Calculated properties

low-density a-InGaZnO₄ model with ρ = 5.24 g·cm⁻³, O atom (neighbours Zn at 1.98 Å (which has 4 O), In at 2.09 Å (4 O), In at 2.10 Å (5 O); 3.52 Å from the defect) at an O vacancy holding one H (charge 0; as H on metal; the missing O was bonded to 1 In, 1 Ga and 1 Zn; nearest metals Zn at 1.9 Å, In at 2.3 Å, Ga at 3.2 Å, In at 3.7 Å and In at 3.8 Å) by LAK on r²SCAN geometries (remark: not checked against measurements; a learned potential made the glass; it may ionize in a larger cell; this form is never the stable one in HSE06) => isotropic component of the ¹⁷O hyperfine tensor -91.0 MHz, smallest-magnitude principal value of the ¹⁷O hyperfine tensor -88.0 MHz, intermediate-magnitude principal value of the ¹⁷O hyperfine tensor -89.0 MHz, largest-magnitude principal value of the ¹⁷O hyperfine tensor -96.0 MHz